Simulation summary

PBEsol+D3(BJ) run on ordered Zn0.5Cd0.5S (space group #115) finished: ΔE_mix vs. F-43m ZnS and F-43m CdS = 14.22 meV/atom, Hill shear modulus = 19.91 GPa, Hill-averaged Young's modulus = 54.62 GPa, Voigt-Reuss-Hill Poisson ratio ν_VRH = 0.372, polycrystalline longitudinal elastic wave velocity vl = 4.572 km/s, S-wave velocity of the polycrystalline material = 2.067 km/s
SevenNet-l3i5+D3(BJ) (machine-learned potential) run on Zn2SSe (space group Pmc21) finished: E_form = -0.76 eV atom⁻¹